According to LAK on r2SCAN geometries, a Zn atom (neighbours O at 1.90, 1.99 and 2.12 Å; nearest metal In at 2.96 Å; 2.27 Å from the defect) at an O vacancy (charge +1; the missing O was bonded to 1 In and 3 Zn; nearest metals In at 1.9 Å, Zn at 2.3 Å, Zn at 2.3 Å, Zn at 2.5 Å and Ga at 3.8 Å) in low-density a-InGaZnO4 (ρ = 5.24 g/cm³) (remark: a learned potential made the glass; this form is never the stable one in HSE06) has a s contribution to the local spin moment in the PAW sphere of 0.019 electrons, a p-electron spin moment of the atom within its PAW sphere of 0.014 electrons and a d-orbital spin population in the atom's PAW sphere of 0.013 electrons.
According to DFT (r2SCAN), an O atom (neighbours Zn at 1.91 Å (which has 2 O), Zn at 2.00 Å (4 O), Zn at 2.03 Å (5 O), Zn at 2.05 Å (4 O); 3.24 Å from the defect) at an O vacancy holding one H (charge 0; as H on metal; the missing O was bonded to 2 Ga and 2 Zn; nearest metals Zn at 1.9 Å, Ga at 2.1 Å, Ga at 2.1 Å, Zn at 2.3 Å and Zn at 3.2 Å) in amorphous Ga-Zn oxide (Ga:Zn = 1:1) (remark: a learned potential made the glass; this form is never the stable one in HSE06) has a s contribution to the local spin moment in the PAW sphere of 0.004 electrons and a p-electron spin moment of the atom within its PAW sphere of 0.060 electrons.
At the LAK on r2SCAN geometries level, an In atom (neighbours O at 2.03, 2.05, 2.08 and 2.10 Å; nearest metal Zn at 3.00 Å; 5.07 Å from the defect) at an O vacancy (charge +1; the missing O was bonded to 3 Zn; nearest metals Zn at 1.9 Å, Zn at 1.9 Å, Zn at 2.5 Å, Zn at 3.0 Å and Zn at 3.0 Å) in amorphous 1:1:4 indium-gallium-zinc oxide (remark: a learned potential made the glass; it may ionize in a larger cell; this form is never the stable one in HSE06) shows a s contribution to the local spin moment in the PAW sphere of 0.007 electrons, a p-electron spin moment of the atom within its PAW sphere of 0.002 electrons and a d-orbital spin population in the atom's PAW sphere of 0.000 electrons.
According to DFT (r2SCAN), an O atom (neighbours Ga at 1.88 Å (which has 4 O), Ga at 1.89 Å (4 O), Zn at 2.06 Å (3 O), Zn at 2.31 Å (4 O); 3.66 Å from the defect) at an O vacancy holding one H (charge 0; as H on metal; the missing O was bonded to 1 Ga and 3 Zn; nearest metals Ga at 1.6 Å, Zn at 2.0 Å, Zn at 2.1 Å, Zn at 2.8 Å and Ga at 3.2 Å) in a-Ga-Zn-O (cation ratio Ga:Zn = 1:5) (remark: a learned potential made the glass; this form is never the stable one in HSE06) has a s contribution to the local spin moment in the PAW sphere of 0.005 electrons and a p-electron spin moment of the atom within its PAW sphere of 0.030 electrons.
According to DFT (r2SCAN), an In atom (neighbours O at 2.15, 2.20, 2.23, 2.31, 2.31 and 2.42 Å; nearest metal Zn at 2.99 Å; 2.22 Å from the defect) at an O vacancy (charge +1; the missing O was bonded to 1 In and 3 Zn; nearest metals Zn at 1.9 Å, Zn at 2.0 Å, Zn at 2.1 Å, In at 2.2 Å and Zn at 3.1 Å) in amorphous In-Zn oxide (In:Zn = 1:3) (remark: a learned potential made the glass; it may ionize in a larger cell; this form is never the stable one in HSE06) has a s contribution to the local spin moment in the PAW sphere of 0.010 electrons, a p-electron spin moment of the atom within its PAW sphere of 0.010 electrons and a d-orbital spin population in the atom's PAW sphere of 0.006 electrons.
At the HSE06 on r2SCAN geometries level, an H atom (neighbours Ga at 1.59 Å (which has 3 O), In at 1.97 Å (5 O); nearest O at 2.64 and 2.69 Å) at an O vacancy holding one H (charge 0; as H on metal; the missing O was bonded to 1 In and 2 Ga; nearest metals Ga at 1.9 Å, In at 2.1 Å, Ga at 2.6 Å, Zn at 2.7 Å and In at 3.3 Å) in amorphous 1:2:1 indium-gallium-zinc oxide (remark: a learned potential made the glass; this form is never the stable one in HSE06) shows a s contribution to the local spin moment in the PAW sphere of 0.002 electrons.
According to LAK on r2SCAN geometries, an O atom (neighbours Ga at 1.83 Å (which has 4 O), Ga at 1.92 Å (3 O), Ga at 1.94 Å (4 O); 2.78 Å from the defect) at an O vacancy holding one H (charge 0; as H on metal; the missing O was bonded to 3 Ga; nearest metals Ga at 1.8 Å, Ga at 1.9 Å, Ga at 2.1 Å, Ga at 3.1 Å and Ga at 3.3 Å) in Ga2O3 with an amorphous structure (remark: a learned potential made the glass; this form is never the stable one in HSE06) has a s contribution to the local spin moment in the PAW sphere of 0.005 electrons and a p-electron spin moment of the atom within its PAW sphere of 0.037 electrons.
According to LAK on r2SCAN geometries, an H atom (neighbours Ga at 1.61 Å (which has 3 O), Ga at 1.79 Å (4 O); nearest O at 2.48 and 2.49 Å) at an O vacancy holding one H (charge 0; as H on metal; the missing O was bonded to 2 Ga and 1 Zn; nearest metals In at 1.9 Å, Zn at 2.2 Å, Ga at 2.7 Å, In at 3.0 Å and Ga at 3.1 Å) in amorphous 1:1:2 indium-gallium-zinc oxide (remark: a learned potential made the glass; it may ionize in a larger cell; this form is never the stable one in HSE06) has a s contribution to the local spin moment in the PAW sphere of 0.001 electrons.
According to HSE06 on r2SCAN geometries, an O atom (neighbours Ga at 1.88 Å (which has 5 O), Ga at 1.89 Å (5 O), Ga at 2.02 Å (5 O); H at 2.18 Å; 2.18 Å from the defect) at interstitial H (charge 0; as H on metal; nearest metals Zn at 2.0 Å, Ga at 2.1 Å, Ga at 2.6 Å, Ga at 2.9 Å and Ga at 3.2 Å) in amorphous 1:4:1 indium-gallium-zinc oxide (remark: a learned potential made the glass; this form is never the stable one in HSE06) has a s contribution to the local spin moment in the PAW sphere of 0.006 electrons and a p-electron spin moment of the atom within its PAW sphere of 0.102 electrons.
According to LAK on r2SCAN geometries, a Zn atom (neighbours O at 1.91, 1.94 and 1.96 Å; nearest metal Zn at 2.82 Å; 1.89 Å from the defect) at an O vacancy (charge +1; the missing O was bonded to 2 In and 2 Zn; nearest metals Zn at 1.8 Å, Zn at 1.9 Å, In at 2.2 Å, In at 2.6 Å and Ga at 3.3 Å) in amorphous 2:1:2 indium-gallium-zinc oxide (remark: a learned potential made the glass; it may ionize in a larger cell; this form is never the stable one in HSE06) has a s contribution to the local spin moment in the PAW sphere of 0.035 electrons, a p-electron spin moment of the atom within its PAW sphere of 0.043 electrons and a d-orbital spin population in the atom's PAW sphere of 0.010 electrons.
According to DFT (r2SCAN), an In atom (neighbours O at 2.06, 2.10, 2.13 and 2.19 Å; nearest metal Ga at 2.78 Å; 1.98 Å from the defect) at an O vacancy (charge +1; the missing O was bonded to 1 In, 1 Ga and 2 Zn; nearest metals Ga at 1.8 Å, In at 2.0 Å, Zn at 2.6 Å, Zn at 2.8 Å and Zn at 2.9 Å) in amorphous 3:1:2 indium-gallium-zinc oxide (remark: a learned potential made the glass; the structure isn't a minimum in HSE06; this form is never the stable one in HSE06) has a s contribution to the local spin moment in the PAW sphere of 0.027 electrons, a p-electron spin moment of the atom within its PAW sphere of 0.041 electrons and a d-orbital spin population in the atom's PAW sphere of 0.022 electrons.
At the DFT (r2SCAN) level, an O atom (neighbours Ga at 1.85 Å (which has 4 O), Zn at 2.07 Å (5 O), In at 2.26 Å (5 O), Zn at 2.41 Å (4 O); 2.43 Å from the defect) at an O vacancy (charge +1; the missing O was bonded to 1 Ga and 2 Zn; nearest metals Zn at 1.6 Å, Ga at 1.8 Å, Zn at 2.4 Å, Zn at 2.6 Å and Ga at 2.8 Å) in amorphous 1:3:6 indium-gallium-zinc oxide (remark: a learned potential made the glass; this form is never the stable one in HSE06) shows a s contribution to the local spin moment in the PAW sphere of 0.006 electrons and a p-electron spin moment of the atom within its PAW sphere of 0.079 electrons.
According to LAK on r2SCAN geometries, a Zn atom (neighbours O at 1.90, 1.93, 2.06 and 2.33 Å; H at 1.99 Å; nearest metal Zn at 2.89 Å; 1.99 Å from the defect) at interstitial H (charge 0; as H on metal; nearest metals Zn at 1.7 Å, Zn at 2.0 Å, Zn at 2.5 Å, In at 2.6 Å and Zn at 3.0 Å) in amorphous 5:1:6 indium-gallium-zinc oxide (remark: a learned potential made the glass; the structure isn't a minimum in HSE06; this form is never the stable one in HSE06) has a s contribution to the local spin moment in the PAW sphere of -0.005 electrons, a p-electron spin moment of the atom within its PAW sphere of 0.003 electrons and a d-orbital spin population in the atom's PAW sphere of 0.026 electrons.
At the LAK on r2SCAN geometries level, an In atom (neighbours O at 2.12, 2.13, 2.14, 2.15 and 2.18 Å; nearest metal In at 2.99 Å; 2.16 Å from the defect) with the most spin in its sphere at an O vacancy (charge +1; the missing O was bonded to 4 In; nearest metals In at 2.2 Å, In at 2.3 Å, In at 2.5 Å, In at 2.7 Å and Ga at 3.3 Å) in amorphous 4:1:1 indium-gallium-zinc oxide (remark: a learned potential made the glass; it may ionize in a larger cell; this form is never the stable one in HSE06) shows a s contribution to the local spin moment in the PAW sphere of 0.045 electrons, a p-electron spin moment of the atom within its PAW sphere of 0.040 electrons and a d-orbital spin population in the atom's PAW sphere of 0.009 electrons.
At the LAK on r2SCAN geometries level, an In atom (neighbours O at 2.09, 2.15, 2.33 and 2.44 Å; nearest metal Ga at 2.85 Å; 3.11 Å from the defect) with the most spin in its sphere at an O vacancy holding one H (charge 0; as H on metal; the missing O was bonded to 3 Ga; nearest metals Ga at 1.7 Å, Ga at 1.9 Å, Ga at 2.2 Å, In at 3.1 Å and Ga at 3.4 Å) in a-In-Ga-O (cation ratio In:Ga = 1:5) (remark: a learned potential made the glass; this form is never the stable one in HSE06) shows a s contribution to the local spin moment in the PAW sphere of 0.210 electrons, a p-electron spin moment of the atom within its PAW sphere of 0.077 electrons and a d-orbital spin population in the atom's PAW sphere of -0.003 electrons.
According to LAK on r2SCAN geometries, a Ga atom (neighbours O at 1.81, 1.85, 1.91 and 1.98 Å; nearest metal Zn at 2.95 Å; 2.09 Å from the defect) at an O vacancy (charge +1; the missing O was bonded to 2 Ga and 1 Zn; nearest metals Ga at 1.8 Å, Ga at 2.1 Å, Zn at 2.4 Å, Ga at 2.8 Å and Ga at 3.2 Å) in amorphous Ga-Zn oxide (Ga:Zn = 5:1) (remark: a learned potential made the glass; this form is never the stable one in HSE06) has a s contribution to the local spin moment in the PAW sphere of 0.007 electrons, a p-electron spin moment of the atom within its PAW sphere of 0.003 electrons and a d-orbital spin population in the atom's PAW sphere of 0.003 electrons.
According to LAK on r2SCAN geometries, a Ga atom (neighbours O at 1.80, 1.87 and 1.87 Å; nearest metal In at 3.04 Å; 1.69 Å from the defect) with the most spin in its sphere at an O vacancy (charge +1; the missing O was bonded to 1 In and 2 Ga; nearest metals Ga at 1.7 Å, In at 2.1 Å, Ga at 2.4 Å, Ga at 2.7 Å and Ga at 3.5 Å) in a-In-Ga-O (cation ratio In:Ga = 3:1) (remark: a learned potential made the glass; this form is never the stable one in HSE06) has a s contribution to the local spin moment in the PAW sphere of 0.066 electrons, a p-electron spin moment of the atom within its PAW sphere of 0.085 electrons and a d-orbital spin population in the atom's PAW sphere of 0.010 electrons.
At the DFT (r2SCAN) level, an In atom (neighbours O at 2.09, 2.09, 2.10 and 2.19 Å; nearest metal Zn at 2.99 Å; 2.03 Å from the defect) with the most spin in its sphere at an O vacancy (charge +1; the missing O was bonded to 2 In and 2 Zn; nearest metals In at 2.0 Å, Zn at 2.1 Å, In at 2.2 Å, Zn at 2.9 Å and Zn at 3.5 Å) in amorphous In-Zn oxide (In:Zn = 1:2) (remark: a learned potential made the glass; it may ionize in a larger cell; this form is never the stable one in HSE06) shows a s contribution to the local spin moment in the PAW sphere of 0.038 electrons, a p-electron spin moment of the atom within its PAW sphere of 0.035 electrons and a d-orbital spin population in the atom's PAW sphere of 0.010 electrons.
According to DFT (r2SCAN), an O atom (neighbours Ga at 1.82 Å (which has 3 O), Ga at 1.89 Å (4 O), In at 2.12 Å (6 O); 3.03 Å from the defect) at an O vacancy (charge +1; the missing O was bonded to 1 In and 2 Ga; nearest metals In at 2.1 Å, Ga at 2.2 Å, Ga at 2.4 Å, Ga at 3.2 Å and In at 3.8 Å) in amorphous 3:2:1 indium-gallium-zinc oxide (remark: a learned potential made the glass; this form is never the stable one in HSE06) has a s contribution to the local spin moment in the PAW sphere of 0.008 electrons and a p-electron spin moment of the atom within its PAW sphere of 0.052 electrons.
At the LAK on r2SCAN geometries level, an O atom (neighbours Ga at 1.85 Å (which has 4 O), Zn at 1.95 Å (4 O), Zn at 1.97 Å (4 O); 4.94 Å from the defect) at an O vacancy holding one H (charge 0; as H on metal; the missing O was bonded to 4 Zn; nearest metals Zn at 1.7 Å, Zn at 2.0 Å, Zn at 2.3 Å, Zn at 2.7 Å and Zn at 3.2 Å) in amorphous Ga-Zn oxide (Ga:Zn = 1:2) (remark: a learned potential made the glass; it may ionize in a larger cell; this form is never the stable one in HSE06) shows a s contribution to the local spin moment in the PAW sphere of 0.008 electrons and a p-electron spin moment of the atom within its PAW sphere of 0.050 electrons.
According to DFT (r2SCAN), an In atom (neighbours O at 2.10, 2.14, 2.15, 2.18 and 2.19 Å; nearest metal Ga at 3.01 Å; 2.41 Å from the defect) at an O vacancy (charge +1; the missing O was bonded to 3 In and 1 Ga; nearest metals Ga at 1.8 Å, In at 2.4 Å, In at 2.5 Å, In at 2.6 Å and Zn at 3.0 Å) in amorphous 1:3:2 indium-gallium-zinc oxide (remark: a learned potential made the glass; this form is never the stable one in HSE06) has a s contribution to the local spin moment in the PAW sphere of 0.009 electrons, a p-electron spin moment of the atom within its PAW sphere of 0.006 electrons and a d-orbital spin population in the atom's PAW sphere of 0.003 electrons.